IrPdSi2 (Pmn2_1, No. 31) by r2SCAN → density of electronic states g(E) within roughly 0.2 eV on either side of the Fermi level 0.160 states/eV per atom
HfNbO6Sr2 (P4/mmm, No. 123) by WC → density of electronic states g(E) within roughly 0.2 eV on either side of the Fermi level 0.220 states/eV per atom
BiSbSe4Sn (R3m, No. 160), +2% uniaxial deformation along [0001] by WC → density of electronic states g(E) within roughly 0.2 eV on either side of the Fermi level 0.406 states/eV per atom
ThCr2Si2-type As2BaPd2 (I4/mmm, No. 139) by revPBE → density of electronic states g(E) within roughly 0.2 eV on either side of the Fermi level 0.461 states/eV per atom
ordered Ta0.5Nb0.5P (P3m1, No. 156) by LDA (remark: doubtful) → density of electronic states g(E) within roughly 0.2 eV on either side of the Fermi level 0.408 states/eV per atom
AgCrS4Ti (P2/m, No. 10) by PBEsol → density of electronic states g(E) within roughly 0.2 eV on either side of the Fermi level 0.198 states/eV per atom, spin polarization near the Fermi level 19.59 %, max. atomic spin moment ms 2.644 Bohr magnetons
Cu2NPPb (P4/mmm, No. 123), under 6 GPa pressure by LDA+SOC → density of electronic states g(E) within roughly 0.2 eV on either side of the Fermi level 0.570 states/eV per atom
Ag2SeP (R-3m) by PBEsol → density of electronic states g(E) within roughly 0.2 eV on either side of the Fermi level 0.501 states/eV per atom, ⟨vF⟩ 7.242 10⁵ m/s
In4GaSbAs4 (I4mm) by r2SCAN (remark: doubtful) → density of electronic states g(E) within roughly 0.2 eV on either side of the Fermi level 0.415 states/eV per atom
CrFePd6 (I4mm, No. 107) by PBEsol → density of electronic states g(E) within roughly 0.2 eV on either side of the Fermi level 1.000 states/eV per atom, spin polarization near the Fermi level 23.24 %, max. atomic spin moment ms 3.169 Bohr magnetons
Rb4PCl (P-6m2) by PBE → density of electronic states g(E) within roughly 0.2 eV on either side of the Fermi level 0.079 states/eV per atom
C2Hf2TaV (Cm, No. 8) by PBE → density of electronic states g(E) within roughly 0.2 eV on either side of the Fermi level 0.653 states/eV per atom
As2Co2La (I4/mmm, No. 139) by PBEsol → density of electronic states g(E) within roughly 0.2 eV on either side of the Fermi level 0.619 states/eV per atom, spin polarization near the Fermi level 2.71 %, max. atomic spin moment ms 0.778 Bohr magnetons
C2N3Ti5 (R-3m, No. 166), (0001) in-plane biaxial strain of +1% by PBE → density of electronic states g(E) within roughly 0.2 eV on either side of the Fermi level 0.295 states/eV per atom
CoFe2Pt (Cmcm, No. 63) by PBEsol → density of electronic states g(E) within roughly 0.2 eV on either side of the Fermi level 0.822 states/eV per atom, spin polarization near the Fermi level -52.84 %, max. atomic spin moment ms 2.672 Bohr magnetons
BaNbO3 (Pm-3m, No. 221), under 20 GPa pressure by PBEsol+SOC → density of electronic states g(E) within roughly 0.2 eV on either side of the Fermi level 0.218 states/eV per atom
InAlSb2 (Cm) by PBEsol+SOC → density of electronic states g(E) within roughly 0.2 eV on either side of the Fermi level 0.442 states/eV per atom
GaMn6Sn (P-6m2, No. 187), nonmagnetic calculation by PBEsol (remark: doubtful) → density of electronic states g(E) within roughly 0.2 eV on either side of the Fermi level 2.195 states/eV per atom, total energy relative to the ferromagnetically initialized calculation 128.1 meV per Mn atom
titanium (Ti) (Im-3m, No. 229) by PBE → density of electronic states g(E) within roughly 0.2 eV on either side of the Fermi level 2.161 states/eV per atom, ⟨vF⟩ 3.106 10⁵ m/s
AuCu3In2 (P-6m2, No. 187) by PBE → density of electronic states g(E) within roughly 0.2 eV on either side of the Fermi level 0.209 states/eV per atom
HfZrSiGe (Pm) by WC → density of electronic states g(E) within roughly 0.2 eV on either side of the Fermi level 0.310 states/eV per atom
Si2CGe (Cm), +2% biaxial strain in the (010) plane by PBE (remark: doubtful: the k-mesh, or the interpolation on it, may be too coarse) → density of electronic states g(E) within roughly 0.2 eV on either side of the Fermi level 0.161 states/eV per atom
AlCaHfO6Sr (F-43m, No. 216), (001) in-plane biaxial strain of -3% by optB88-vdW → density of electronic states g(E) within roughly 0.2 eV on either side of the Fermi level 0.426 states/eV per atom
BiRbTl2 (Fm-3m, No. 225), keeping the KTl2Bi lattice by PBEsol → density of electronic states g(E) within roughly 0.2 eV on either side of the Fermi level 0.221 states/eV per atom, ⟨vF⟩ 7.044 10⁵ m/s
face-centered cubic palladium by revPBE → density of electronic states g(E) within roughly 0.2 eV on either side of the Fermi level 2.226 states/eV per atom, ⟨vF⟩ 2.783 10⁵ m/s, Drude plasma energy ħω_p averaged over directions 7.036 eV, ⟨ρλ⟩ (orientational average) 4.339 10⁻¹⁶ Ω m² [measured: plasma energy 6.5 eV (crystalline, Drude fit)]
AlGaNSb (Pmm2, No. 25) by PBE+D3(BJ) → density of electronic states g(E) within roughly 0.2 eV on either side of the Fermi level 0.317 states/eV per atom, ⟨vF⟩ 7.487 10⁵ m/s
Cs2CuF6 (Fm-3m), -3% uniaxial strain along [111], other dimensions held by PBE → density of electronic states g(E) within roughly 0.2 eV on either side of the Fermi level 0.600 states/eV per atom, spin polarization near the Fermi level 99.99 %, max. atomic spin moment ms 0.483 Bohr magnetons, total energy per atom referenced to zero strain 1.928 meV atom⁻¹, uniaxial stress (tension positive) -0.833 GPa
B2FeNi (Amm2, No. 38), (001) in-plane biaxial strain of +2.4% by PBE → density of electronic states g(E) within roughly 0.2 eV on either side of the Fermi level 0.395 states/eV per atom, ⟨vF⟩ 3.392 10⁵ m/s, spin polarization near the Fermi level 12.04 %, max. atomic spin moment ms 1.240 Bohr magnetons, avg. in-plane stress (+ = tension) 10.46 GPa
Si2GeSn (P3m1), -0.8% uniaxial strain along [11-20] by PBEsol → density of electronic states g(E) within roughly 0.2 eV on either side of the Fermi level 0.070 states/eV per atom, total energy per atom referenced to zero strain 0.538 meV atom⁻¹, uniaxial stress (tension positive) -0.860 GPa
MgCNi3 (Pm-3m) by PBEsol → density of electronic states g(E) within roughly 0.2 eV on either side of the Fermi level 0.885 states/eV per atom
ordered PtPdGe0.5Si1.5 (Pm, No. 6) by SCAN → density of electronic states g(E) within roughly 0.2 eV on either side of the Fermi level 0.235 states/eV per atom
CoCuFe (P3m1, No. 156) by PBEsol → density of electronic states g(E) within roughly 0.2 eV on either side of the Fermi level 1.059 states/eV per atom, ⟨vF⟩ 2.671 10⁵ m/s, max. atomic spin moment ms 2.023 Bohr magnetons